Simulation summary

| crystal | symmetry | case | functional | remark | result |
|---|---|---|---|---|---|
| AgSnAsS4 | #74 | - | r2SCAN | has imaginary modes; without LO-TO splitting | top optical phonon 336 cm⁻¹ |
| BaSiO3 | #15 | conduction-band electrons | HSE06 with spin–orbit coupling | - | highest power factor over relaxation time (300 K) 2.8 ×10¹⁰ W/(m K² s); highest power factor over relaxation time (600 K) 7.9 ×10¹⁰ W/(m K² s); highest power factor over relaxation time (900 K) 14 ×10¹⁰ W/(m K² s) |